Task: estimate the r²SCAN result for Ca2PdO3 [Immm, no. 71].
Answer: shear modulus 66.3 GPa, Young's modulus 169 GPa, Poisson ratio 0.27, density 4.95 g/cm³, hydrostatic bulk modulus 116 GPa and universal anisotropy index 2.6

Task: estimate the r²SCAN result for Rb3Rh2O4 [Cmcm, no. 63].
Answer: distance to the next valence band of its spin 0.00 eV